Relaxed structures from a DFT study of these cases:
- Pt on Si's site with added H near the interface of SiO2 on Si(001) (model 3)
- Pt on Si's site near the interface of SiO2 on Si(001) (model 3)

They can include metastable forms and reference structures, such as a clean host or a free molecule. Learned potentials proposed many of the starting structures, and made any amorphous part.

A periodic cell (H7O69PtSi132, charge +1), relaxed in r2SCAN:
209
Lattice="10.8886 0 0 0 10.8886 0 0.5359 0.1607 30.0152" pbc="T T T"
O 2.831 8.168 0.149
O 8.342 2.678 0.243
Si 4.406 4.094 0.626
Si 1.675 7.079 0.604
Si 3.947 9.293 0.621
Si 1.295 1.261 0.718
Si 9.15 9.071 0.735
Si 7.263 1.541 0.763
Si 9.454 3.748 0.829
Si 7.465 7.346 0.763
Si 2.83 5.388 1.849
Si 5.591 8.181 1.936
Si 5.686 2.746 2.041
Si 8.337 5.487 1.965
Si 0.103 8.18 1.963
Si 2.841 10.892 1.969
Si 8.311 10.816 2.086
Si 0.062 2.595 2.18
Si 4.246 1.355 3.32
Si 1.507 4.059 3.322
Si 4.238 6.732 3.258
Si 1.471 9.532 3.344
Si 6.998 4.121 3.394
Si 9.733 6.756 3.37
Si 6.859 9.533 3.403
Si 9.647 1.229 3.51
Si 2.867 8.116 4.634
Si 2.874 2.704 4.686
Si 0.178 5.4 4.735
Si 5.57 5.427 4.712
Si 8.296 8.13 4.682
Si 8.31 2.695 4.756
Si 0.159 10.808 4.811
Si 5.549 10.895 4.758
Si 1.524 1.335 6.079
Si 6.935 1.346 6.112
Si 9.703 4.032 6.093
Si 4.22 4.058 6.075
Si 1.534 6.777 6.068
Si 6.951 6.77 6.063
Si 4.195 9.477 6.054
Si 9.65 9.451 6.105
Si 5.578 2.711 7.445
Si 8.318 5.396 7.418
Si 0.146 8.105 7.442
Si 5.577 8.121 7.411
Si 2.855 10.843 7.43
Si 0.165 2.671 7.457
Si 2.868 5.417 7.455
Si 8.309 10.843 7.453
Si 4.217 1.33 8.768
Si 9.684 1.311 8.817
Si 1.517 4.032 8.82
Si 6.963 4.052 8.798
Si 9.685 6.729 8.795
Si 4.236 6.778 8.817
Si 1.494 9.485 8.797
Si 6.931 9.457 8.783
Si 8.313 8.083 10.132
Si 5.562 10.84 10.088
Si 2.904 2.684 10.172
Si 8.304 2.674 10.162
Si 5.612 5.409 10.165
Si 11.029 5.377 10.176
Si 2.858 8.146 10.176
Si 11.044 10.833 10.181
Si 1.54 1.322 11.52
Si 6.908 1.27 11.452
Si 4.311 4.026 11.541
Si 1.529 6.723 11.52
Si 9.658 9.43 11.488
Si 4.207 9.564 11.507
Si 9.635 4.037 11.555
Si 6.947 6.756 11.561
Si 11.056 2.679 12.842
Si 10.984 8.035 12.839
Si 5.602 8.224 12.817
Si 8.245 10.779 12.791
Si 5.728 2.662 12.899
Si 2.963 5.407 12.882
Si 2.9 10.917 12.947
Si 8.271 5.356 12.991
Si 9.573 1.303 14.048
Si 1.456 9.428 14.101
Si 1.548 4.055 14.183
Si 4.28 6.913 14.196
Si 9.653 6.743 14.34
Si 6.912 9.512 14.28
Si 4.295 1.414 14.36
Pt 6.785 4.176 14.37
Si 8.302 2.695 15.443
Si 10.917 10.757 15.373
Si 11.124 5.378 15.599
Si 2.811 8.179 15.553
Si 3.035 2.981 15.673
Si 5.92 5.955 15.665
Si 8.288 8.17 15.659
Si 5.607 10.898 15.717
O 1.078 0.898 16.096
Si 4.204 4.755 16.595
Si 10.062 3.637 16.727
H 6.073 3.819 16.847
Si 1.815 6.541 16.929
Si 4.009 9.639 16.912
Si 9.472 9.727 16.886
Si 7.325 1.116 16.979
Si 0.831 2.041 17.222
O 2.348 2.666 17.187
O 3.084 5.59 17.447
Si 6.94 7.229 17.368
O 8.437 10.892 17.424
O 5.447 3.819 17.628
H 3.09 10.585 17.607
H 9.659 4.039 18.088
O 10.084 8.973 18.205
O 1.127 7.145 18.269
O 6.982 1.93 18.384
Si 5.396 8.608 18.443
O 0.342 1.284 18.564
Si 6.467 3.351 18.926
O 7.611 4.472 19.044
O 9.592 6.451 19.003
Si 10.671 7.674 18.987
Si 8.016 6.069 19.203
O 5.988 9.904 19.274
O 4.788 7.575 19.574
Si 10.868 1.288 20.142
O 5.522 3.293 20.187
O 9.271 1.187 20.466
O 11.083 8.166 20.466
O 4.636 0.859 20.7
O 0.527 2.686 20.709
O 7.719 6.41 20.765
Si 5.625 10.473 20.752
O 0.659 10.835 20.765
O 3.097 2.932 21.076
Si 4.592 2.398 21.187
Si 4.555 7.73 21.179
O 1.542 5.035 21.397
Si 10.914 9.479 21.401
O 6.996 10.97 21.421
O 3.032 7.306 21.495
Si 8.575 0.264 21.621
Si 1.643 3.414 21.612
O 4.883 9.277 21.564
O 9.314 9.711 21.587
O 5.516 6.757 22.03
Si 7.005 6.163 22.209
Si 2.313 6.117 22.326
O 6.972 4.581 22.588
O 5.227 2.572 22.656
O 0.745 9.223 22.811
O 8.795 0.945 23.06
O 1.341 2.947 23.12
O 3.449 5.256 23.097
O 1.349 6.75 23.445
O 7.72 6.971 23.406
Si 6.203 3.512 23.551
H 1.827 3.328 23.86
Si 0.662 8.11 23.979
O 10.026 7.763 24.291
O 7.197 2.546 24.374
Si 8.094 1.199 24.491
O 5.324 4.343 24.623
Si 3.906 5.112 24.635
Si 8.598 7.22 24.745
O 7.187 10.792 24.902
O 2.735 4.196 25.295
O 4.047 6.56 25.321
O 1.373 8.667 25.295
O 9.294 1.445 25.54
O 8.742 5.808 25.537
O 7.963 8.363 25.704
O 5.443 8.815 25.705
Si 6.882 9.552 25.917
H 2.871 10.615 25.901
O 0.755 2.673 26.158
Si 4.549 7.649 26.416
Si 2.172 9.453 26.459
Si 2.033 3.553 26.606
Si 10.154 2.225 26.656
O 9.366 3.602 27.01
Si 8.977 5.18 27.014
O 3.26 8.389 27.06
O 3.122 2.605 27.323
O 5.293 4.141 27.409
O 6.925 10.179 27.413
O 5.408 6.821 27.523
O 1.632 4.773 27.576
O 1.126 9.963 27.585
O 5.376 1.434 27.736
O 10.185 6.022 27.722
O 7.604 5.347 27.839
O 10.353 1.173 27.88
Si 4.571 2.807 28.005
Si 6.02 5.432 28.096
Si 6.152 0.218 28.488
Si 0.589 5.509 28.562
Si 11.023 10.755 28.586
O 9.919 9.714 29.174
O 1.394 6.704 29.292
H 7.713 7.269 29.347
O 5.103 10.174 29.299
O 7.221 0.907 29.477
O 4.414 3.098 29.593
O 10.937 4.419 29.619
H 2.361 2.345 29.728
O 5.757 5.345 29.702
O 0.927 0.324 29.917

A periodic cell (H7O69PtSi132, charge +2, net moment 1 μB), relaxed in r2SCAN:
209
Lattice="10.8886 0 0 0 10.8886 0 0.5359 0.1607 30.0152" pbc="T T T"
O 8.347 2.676 0.249
O 2.828 8.172 0.156
Si 4.407 4.094 0.606
Si 1.672 7.081 0.588
Si 3.948 9.297 0.61
Si 1.291 1.257 0.697
Si 7.264 1.539 0.748
Si 7.46 7.342 0.748
Si 9.144 9.07 0.715
Si 9.46 3.751 0.819
Si 2.834 5.389 1.852
Si 5.593 8.18 1.936
Si 5.683 2.744 2.041
Si 8.334 5.489 1.966
Si 0.096 8.184 1.963
Si 2.839 10.897 1.966
Si 8.313 10.813 2.088
Si 0.073 2.596 2.175
Si 4.244 1.356 3.315
Si 1.508 4.064 3.319
Si 4.235 6.737 3.251
Si 1.471 9.534 3.332
Si 6.993 4.124 3.385
Si 9.73 6.759 3.367
Si 6.858 9.533 3.399
Si 9.648 1.238 3.496
Si 2.864 8.12 4.643
Si 2.873 2.707 4.691
Si 0.178 5.404 4.738
Si 5.568 5.434 4.718
Si 8.294 8.132 4.691
Si 8.308 2.698 4.762
Si 0.156 10.811 4.812
Si 5.548 10.897 4.762
Si 1.521 1.337 6.077
Si 6.933 1.348 6.111
Si 9.702 4.037 6.092
Si 4.218 4.063 6.075
Si 1.533 6.78 6.07
Si 6.949 6.774 6.067
Si 4.195 9.481 6.056
Si 9.649 9.456 6.105
Si 8.317 5.399 7.426
Si 0.145 8.109 7.449
Si 5.573 8.126 7.423
Si 2.854 10.847 7.437
Si 0.162 2.674 7.465
Si 5.578 2.716 7.452
Si 2.867 5.421 7.465
Si 8.306 10.849 7.463
Si 4.216 1.335 8.771
Si 9.682 1.316 8.823
Si 1.516 4.034 8.825
Si 6.963 4.055 8.804
Si 9.683 6.733 8.799
Si 4.236 6.779 8.826
Si 1.494 9.488 8.801
Si 6.932 9.462 8.79
Si 8.311 8.087 10.142
Si 5.56 10.849 10.099
Si 2.902 2.687 10.182
Si 8.303 2.68 10.175
Si 5.613 5.41 10.179
Si 11.026 5.38 10.184
Si 2.857 8.149 10.184
Si 11.042 10.837 10.189
Si 1.539 1.323 11.526
Si 6.913 1.273 11.463
Si 1.53 6.724 11.524
Si 9.66 9.431 11.493
Si 4.206 9.568 11.513
Si 4.315 4.023 11.554
Si 9.636 4.041 11.566
Si 6.949 6.76 11.571
Si 10.988 8.039 12.845
Si 5.6 8.229 12.822
Si 8.244 10.775 12.798
Si 5.717 2.65 12.922
Si 11.055 2.681 12.852
Si 2.961 5.409 12.889
Si 8.283 5.379 13.008
Si 2.896 10.915 12.956
Si 9.579 1.292 14.051
Si 1.459 9.425 14.108
Si 1.549 4.055 14.189
Si 4.276 6.917 14.197
Si 6.913 9.51 14.287
Si 4.285 1.403 14.374
Pt 6.798 4.178 14.366
Si 9.668 6.755 14.355
Si 8.301 2.684 15.44
Si 10.922 10.754 15.382
Si 11.129 5.377 15.608
Si 2.812 8.177 15.562
Si 3.031 2.978 15.68
Si 5.918 5.96 15.654
Si 8.293 8.175 15.665
Si 5.604 10.889 15.726
O 1.082 0.906 16.09
Si 4.213 4.745 16.598
Si 10.057 3.637 16.724
H 6.074 3.779 16.85
Si 1.823 6.536 16.941
Si 4.007 9.635 16.923
Si 9.479 9.728 16.899
Si 7.32 1.108 16.987
Si 0.827 2.04 17.226
O 2.341 2.673 17.192
O 3.102 5.591 17.445
Si 6.946 7.223 17.365
O 8.441 10.894 17.426
O 5.45 3.812 17.626
H 3.088 10.585 17.612
H 9.642 4.034 18.082
O 10.092 8.967 18.208
O 1.135 7.139 18.277
O 6.982 1.93 18.384
Si 5.398 8.602 18.448
O 0.33 1.274 18.556
Si 6.47 3.35 18.935
O 7.614 4.471 19.038
O 9.597 6.447 19.002
Si 10.678 7.669 18.997
Si 8.022 6.066 19.207
O 5.994 9.901 19.27
O 4.796 7.565 19.573
Si 10.867 1.286 20.14
O 5.522 3.296 20.19
O 9.27 1.186 20.464
O 11.087 8.163 20.472
O 4.641 0.86 20.69
O 0.529 2.688 20.69
O 7.718 6.409 20.763
Si 5.627 10.472 20.75
O 0.661 10.835 20.761
O 3.097 2.931 21.071
Si 4.59 2.395 21.188
Si 4.556 7.727 21.179
O 1.541 5.035 21.389
Si 10.917 9.481 21.404
O 6.998 10.967 21.419
O 3.031 7.305 21.488
Si 8.576 0.263 21.621
Si 1.641 3.414 21.602
O 4.882 9.276 21.556
O 9.317 9.711 21.588
O 5.516 6.757 22.032
Si 7.005 6.161 22.209
Si 2.311 6.117 22.319
O 6.971 4.579 22.586
O 5.225 2.569 22.656
O 0.75 9.229 22.814
O 8.796 0.946 23.059
O 1.332 2.944 23.108
O 3.448 5.256 23.09
O 1.349 6.75 23.44
O 7.723 6.97 23.402
Si 6.202 3.51 23.549
H 1.824 3.319 23.847
Si 0.665 8.11 23.977
O 10.029 7.765 24.292
O 7.195 2.546 24.375
Si 8.091 1.199 24.487
O 5.323 4.345 24.62
Si 3.905 5.113 24.626
Si 8.601 7.22 24.739
O 7.187 10.79 24.898
O 2.735 4.195 25.288
O 4.043 6.558 25.32
O 1.375 8.662 25.297
O 9.287 1.442 25.544
O 8.744 5.806 25.533
O 7.962 8.358 25.704
O 5.441 8.814 25.698
Si 6.882 9.547 25.906
H 2.87 10.619 25.899
O 0.753 2.671 26.151
Si 4.548 7.649 26.408
Si 2.175 9.453 26.454
Si 10.153 2.225 26.649
Si 2.031 3.552 26.593
O 9.371 3.604 27.016
Si 8.977 5.179 27.006
O 3.264 8.392 27.062
O 3.118 2.604 27.319
O 5.291 4.141 27.406
O 6.924 10.173 27.408
O 5.406 6.824 27.522
O 1.631 4.769 27.57
O 1.133 9.962 27.589
O 5.376 1.436 27.734
O 10.18 6.025 27.724
O 7.605 5.346 27.838
O 10.357 1.178 27.882
Si 4.567 2.807 27.993
Si 6.02 5.434 28.084
Si 6.154 0.218 28.473
Si 0.589 5.511 28.547
Si 11.023 10.755 28.574
O 9.913 9.713 29.163
O 1.397 6.705 29.283
H 7.704 7.261 29.335
O 5.105 10.179 29.298
O 7.223 0.904 29.471
O 4.408 3.096 29.587
O 10.943 4.429 29.621
H 2.355 2.332 29.699
O 5.758 5.346 29.696
O 0.912 0.314 29.924

A periodic cell (H7O69PtSi132, charge +3), relaxed in r2SCAN:
209
Lattice="10.8886 0 0 0 10.8886 0 0.5359 0.1607 30.0152" pbc="T T T"
O 2.827 8.182 0.161
O 8.35 2.683 0.254
Si 4.41 4.098 0.591
Si 1.671 7.088 0.574
Si 3.951 9.306 0.6
Si 1.29 1.262 0.679
Si 7.267 1.544 0.737
Si 7.459 7.345 0.737
Si 9.142 9.075 0.7
Si 9.465 3.76 0.811
Si 2.837 5.397 1.852
Si 5.596 8.186 1.935
Si 2.838 0.02 1.962
Si 5.683 2.75 2.042
Si 8.333 5.497 1.967
Si 0.093 8.193 1.963
Si 8.318 10.818 2.088
Si 0.083 2.604 2.169
Si 4.234 6.747 3.246
Si 4.243 1.365 3.311
Si 1.509 4.075 3.314
Si 1.472 9.544 3.322
Si 6.991 4.135 3.38
Si 9.728 6.769 3.365
Si 6.859 9.541 3.395
Si 9.651 1.251 3.486
Si 2.864 8.132 4.647
Si 2.873 2.718 4.694
Si 0.178 5.415 4.74
Si 5.568 5.448 4.722
Si 8.293 8.143 4.697
Si 8.31 2.709 4.764
Si 0.157 10.821 4.812
Si 5.548 10.907 4.763
Si 1.521 1.348 6.076
Si 6.932 1.359 6.109
Si 9.704 4.049 6.093
Si 4.218 4.076 6.073
Si 1.533 6.791 6.07
Si 6.947 6.788 6.071
Si 4.196 9.492 6.057
Si 9.649 9.468 6.104
Si 8.316 5.41 7.431
Si 5.571 8.142 7.437
Si 2.854 10.859 7.443
Si 0.163 2.686 7.471
Si 5.578 2.729 7.456
Si 2.867 5.433 7.47
Si 0.146 8.121 7.453
Si 8.305 10.864 7.469
Si 4.218 1.348 8.775
Si 9.682 1.329 8.826
Si 1.52 4.044 8.831
Si 6.961 4.067 8.806
Si 9.682 6.745 8.798
Si 4.237 6.789 8.832
Si 1.495 9.499 8.802
Si 6.934 9.483 8.799
Si 8.311 8.101 10.144
Si 5.559 10.875 10.119
Si 2.904 2.696 10.194
Si 8.301 2.696 10.185
Si 5.615 5.42 10.189
Si 11.025 5.394 10.187
Si 2.857 8.161 10.189
Si 11.041 10.848 10.196
Si 1.538 1.33 11.531
Si 6.925 1.294 11.486
Si 1.529 6.734 11.523
Si 9.662 9.438 11.494
Si 4.205 9.58 11.516
Si 4.321 4.034 11.57
Si 9.64 4.051 11.571
Si 6.95 6.778 11.573
Si 10.993 8.05 12.848
Si 5.596 8.241 12.827
Si 8.242 10.774 12.805
Si 11.051 2.687 12.861
Si 2.952 5.417 12.893
Si 5.698 2.651 12.961
Si 8.299 5.42 13.012
Si 2.89 10.919 12.964
Si 9.595 1.272 14.051
Si 1.465 9.426 14.115
Si 1.547 4.057 14.193
Si 4.264 6.928 14.192
Si 6.912 9.511 14.297
Si 4.272 1.393 14.398
Pt 6.848 4.176 14.365
Si 9.686 6.773 14.369
Si 8.308 2.65 15.443
Si 10.93 10.746 15.399
Si 11.132 5.376 15.617
Si 5.896 5.955 15.627
Si 2.808 8.177 15.574
Si 3.016 2.973 15.69
Si 8.296 8.18 15.671
Si 5.601 10.881 15.74
O 1.083 0.913 16.091
Si 4.215 4.729 16.6
Si 10.051 3.637 16.722
H 6.024 3.638 16.835
Si 4.003 9.63 16.936
Si 9.485 9.72 16.918
Si 7.318 1.089 17.004
Si 1.829 6.53 16.955
Si 0.819 2.036 17.238
O 2.328 2.681 17.201
Si 6.95 7.201 17.348
O 3.117 5.59 17.445
O 8.444 10.884 17.441
O 5.428 3.774 17.615
H 3.087 10.581 17.628
H 9.607 4.029 18.07
O 10.1 8.953 18.216
O 1.14 7.126 18.289
O 6.981 1.93 18.385
Si 5.397 8.584 18.448
O 11.207 1.261 18.556
Si 6.461 3.346 18.94
O 7.6 4.47 19.029
O 9.597 6.436 18.998
Si 10.682 7.655 19.012
Si 8.023 6.059 19.209
O 6.004 9.88 19.26
O 4.8 7.542 19.564
Si 10.861 1.27 20.146
O 5.505 3.3 20.185
O 9.264 1.165 20.462
O 11.087 8.148 20.485
O 4.656 0.854 20.671
O 0.524 2.674 20.687
Si 5.629 10.457 20.743
O 7.712 6.408 20.758
O 0.662 10.82 20.759
O 3.089 2.905 21.076
Si 4.587 2.384 21.187
Si 4.548 7.713 21.172
O 1.538 5.019 21.385
Si 10.922 9.469 21.416
O 6.999 10.938 21.42
O 3.024 7.287 21.471
O 4.867 9.265 21.536
Si 8.575 0.245 21.626
Si 1.635 3.398 21.604
O 9.323 9.697 21.6
O 5.511 6.75 22.027
Si 6.999 6.155 22.207
Si 2.308 6.103 22.313
O 6.97 4.572 22.575
O 5.232 2.557 22.65
O 0.761 9.22 22.822
O 8.795 0.942 23.056
O 1.321 2.931 23.109
O 3.45 5.247 23.081
O 1.355 6.739 23.438
O 7.713 6.966 23.4
Si 6.204 3.504 23.543
H 1.816 3.303 23.848
Si 0.666 8.094 23.978
O 10.027 7.747 24.276
O 7.2 2.547 24.373
Si 8.094 1.199 24.484
O 5.325 4.339 24.614
Si 3.909 5.109 24.617
Si 8.598 7.215 24.731
O 7.189 10.792 24.899
O 2.739 4.195 25.285
O 4.048 6.555 25.312
O 1.36 8.638 25.311
O 9.29 1.442 25.542
O 8.736 5.801 25.529
O 7.969 8.357 25.698
O 5.446 8.813 25.693
Si 6.888 9.545 25.899
H 2.859 10.607 25.876
O 0.756 2.673 26.149
Si 4.551 7.648 26.397
Si 2.174 9.444 26.446
Si 10.156 2.228 26.643
Si 2.035 3.553 26.587
O 9.374 3.604 27.02
Si 8.977 5.179 27
O 3.27 8.391 27.058
O 3.12 2.605 27.318
O 5.297 4.143 27.404
O 6.929 10.167 27.406
O 5.411 6.826 27.516
O 1.639 4.768 27.572
O 1.145 9.962 27.594
O 5.384 1.439 27.73
O 10.182 6.028 27.715
O 7.612 5.348 27.846
O 10.362 1.182 27.881
Si 4.571 2.809 27.984
Si 6.026 5.439 28.074
Si 6.16 0.219 28.46
Si 0.592 5.517 28.534
Si 11.027 10.757 28.565
O 9.913 9.716 29.155
O 1.397 6.714 29.275
H 7.698 7.263 29.326
O 5.11 10.187 29.296
O 7.227 0.904 29.468
O 4.41 3.096 29.584
O 10.947 4.445 29.622
H 2.351 2.332 29.676
O 5.76 5.353 29.692
O 0.904 0.312 29.929

A periodic cell (H7O69PtSi132, charge +1), relaxed in r2SCAN:
209
Lattice="10.8886 0 0 0 10.8886 0 0.5359 0.1607 30.0152" pbc="T T T"
O 2.838 8.183 0.145
O 8.343 2.7 0.235
Si 4.421 4.104 0.624
Si 1.681 7.096 0.598
Si 3.954 9.306 0.622
Si 1.314 1.271 0.704
Si 9.165 9.091 0.739
Si 7.273 1.558 0.76
Si 9.46 3.768 0.818
Si 7.479 7.369 0.759
Si 2.844 5.406 1.84
Si 5.606 8.201 1.932
Si 2.859 0.026 1.964
Si 5.704 2.766 2.044
Si 8.352 5.511 1.959
Si 0.12 8.205 1.963
Si 8.329 10.841 2.087
Si 0.075 2.612 2.158
Si 4.261 1.377 3.315
Si 1.518 4.077 3.308
Si 4.253 6.753 3.252
Si 1.489 9.562 3.343
Si 7.016 4.151 3.39
Si 9.747 6.782 3.363
Si 6.873 9.557 3.396
Si 9.667 1.26 3.506
Si 2.889 8.146 4.627
Si 2.888 2.729 4.674
Si 0.196 5.426 4.722
Si 5.592 5.457 4.712
Si 8.315 8.16 4.674
Si 5.567 0.033 4.75
Si 8.332 2.73 4.751
Si 0.184 10.848 4.811
Si 1.548 1.375 6.089
Si 6.954 1.379 6.095
Si 4.237 4.079 6.059
Si 9.723 4.071 6.09
Si 1.554 6.805 6.051
Si 6.973 6.808 6.063
Si 4.218 9.507 6.051
Si 9.669 9.488 6.092
Si 5.598 2.737 7.431
Si 2.892 5.443 7.431
Si 8.343 5.438 7.42
Si 0.168 8.139 7.419
Si 5.605 8.163 7.417
Si 2.888 10.877 7.43
Si 8.327 10.886 7.434
Si 0.189 2.724 7.464
Si 4.261 1.354 8.777
Si 9.691 1.361 8.799
Si 1.546 4.095 8.828
Si 6.972 4.088 8.78
Si 4.258 6.795 8.793
Si 9.714 6.784 8.79
Si 1.517 9.513 8.776
Si 6.968 9.51 8.785
Si 8.313 2.727 10.148
Si 8.342 8.137 10.134
Si 2.883 8.157 10.14
Si 5.616 10.882 10.125
Si 11.054 10.872 10.135
Si 2.941 2.723 10.155
Si 5.632 5.443 10.157
Si 11.065 5.458 10.188
Si 1.558 1.346 11.457
Si 6.954 1.343 11.499
Si 4.334 4.061 11.543
Si 9.639 4.123 11.507
Si 6.975 6.798 11.535
Si 4.249 9.53 11.472
Si 9.694 9.498 11.483
Si 1.558 6.815 11.562
Si 11.06 2.732 12.726
Si 5.621 8.206 12.837
Si 8.322 10.846 12.819
Si 2.901 10.877 12.839
Si 2.99 5.446 12.884
Si 11.039 8.187 12.893
Si 5.717 2.705 12.953
Si 8.308 5.446 12.978
Si 9.687 1.395 14.062
Si 1.497 4.088 14.093
Si 4.281 1.315 14.2
Si 1.524 9.562 14.207
Si 6.941 9.557 14.24
Pt 6.823 4.286 14.336
Si 4.309 6.881 14.254
Si 9.665 6.867 14.279
Si 2.736 2.603 15.413
Si 8.297 2.745 15.362
Si 11.144 0.198 15.509
Si 11.056 5.424 15.499
Si 2.843 8.179 15.58
Si 8.376 8.329 15.642
Si 6.026 6 15.674
Si 5.594 10.904 15.653
H 5.657 4.493 15.98
O 1.369 1.503 16.205
Si 9.922 3.797 16.719
Si 1.719 6.53 16.843
Si 7.259 1.233 16.854
Si 4.01 9.685 16.913
Si 9.539 9.951 16.933
O 2.875 5.435 17.276
Si 6.949 7.372 17.334
O 8.4 0.159 17.391
Si 3.223 3.848 17.385
H 3.056 10.66 17.524
Si 0.695 2.383 17.551
H 9.389 4.28 18.002
O 6.724 2.1 18.131
O 4.679 3.759 18.074
O 1.997 3.115 18.214
O 1.005 7.155 18.169
O 10.039 9.071 18.224
O 10.99 1.265 18.549
Si 5.365 8.668 18.463
Si 6.096 3.424 18.818
O 7.2 4.625 18.798
O 9.461 6.49 18.911
Si 10.57 7.686 18.929
Si 7.868 6.102 19.128
O 5.973 9.912 19.349
O 4.759 7.575 19.537
Si 10.782 1.216 20.174
O 5.709 3.121 20.339
O 10.994 8.095 20.431
O 9.202 1.139 20.545
O 0.551 2.568 20.727
O 7.7 6.313 20.734
O 0.598 10.742 20.696
O 4.585 0.787 20.841
Si 5.587 10.416 20.849
O 3.156 2.934 21.05
Si 4.52 7.656 21.152
Si 4.631 2.348 21.266
O 1.512 4.94 21.424
O 2.997 7.209 21.443
Si 10.867 9.401 21.381
O 6.953 10.885 21.549
Si 1.681 3.32 21.608
O 4.842 9.185 21.599
O 9.282 9.658 21.639
Si 8.532 0.205 21.706
O 5.487 6.662 21.967
Si 6.984 6.097 22.183
Si 2.29 6.044 22.322
O 6.969 4.531 22.613
O 5.174 2.542 22.773
O 0.755 9.156 22.762
O 8.795 0.906 23.125
O 1.427 2.812 23.113
O 3.445 5.221 23.102
O 1.334 6.698 23.437
O 7.678 6.944 23.372
Si 6.194 3.494 23.602
H 1.898 3.215 23.851
Si 0.642 8.064 23.951
O 9.994 7.74 24.228
O 7.202 2.543 24.426
Si 8.086 1.19 24.546
Si 3.904 5.107 24.643
O 5.338 4.371 24.658
Si 8.569 7.202 24.703
O 7.164 10.793 24.94
O 2.742 4.182 25.303
O 4.023 6.567 25.309
O 1.328 8.632 25.277
O 8.735 5.8 25.512
O 9.29 1.43 25.591
O 7.943 8.347 25.67
O 5.424 8.815 25.724
H 2.835 10.586 25.836
Si 6.871 9.535 25.932
O 0.754 2.681 26.177
Si 4.521 7.646 26.415
Si 2.137 9.439 26.424
Si 2.039 3.555 26.619
Si 10.155 2.238 26.685
O 9.36 3.617 27.015
Si 8.978 5.196 26.997
O 3.224 8.385 27.046
O 3.131 2.607 27.337
O 5.31 4.135 27.413
O 6.935 10.152 27.433
O 5.377 6.815 27.523
O 1.1 9.978 27.545
O 1.648 4.786 27.58
O 5.391 1.431 27.731
O 10.196 6.037 27.691
O 7.606 5.384 27.823
O 10.365 1.205 27.922
Si 4.585 2.804 28.009
Si 6.022 5.439 28.091
Si 6.165 0.217 28.49
Si 0.593 5.53 28.549
Si 11.036 10.765 28.585
O 9.93 9.73 29.178
O 1.391 6.726 29.288
H 7.729 7.293 29.342
O 5.105 10.186 29.3
O 7.231 0.913 29.48
O 4.436 3.096 29.599
O 10.929 4.443 29.601
H 2.366 2.359 29.711
O 5.772 5.352 29.699
O 0.975 0.308 29.904
